{"compound": "Al2Ga4Se5S", "system": "2D sheet", "method": "PW91", "remark": "doubtful: it includes the strain energy of another functional's geometry", "alloy formation energy referenced to the corresponding Al6Se5S and Ga6Se5S sheets [meV/atom]": -12.23}